DFT results

We ran r²SCAN+rVV10 on a surface O atom (bonded to Si, and to Ga of the adsorbate; accepting an H bond from O; 0.4 Å below the adsorbate-free surface's top heavy atom) beside the adsorbed product of the step O-GaEt2* + O3 → O-GaEt(CH2CH2-OOOH)* (earlier: GaEt3 binds at O-H and loses Et as C2H6) on (101)-oriented α-cristobalite SiO2 with a single-silanol surface concentration of 4.9 × 10¹⁴ cm⁻² (coverage 0.61 per nm²) (remark: the product may have lower forms) and found that its oxygen–silicon bond length is 1.60 Å, its bond length between surface O and adsorbate Ga is 1.89 Å and its acceptor···H separation in the H bond accepted from O–H is 1.73 Å.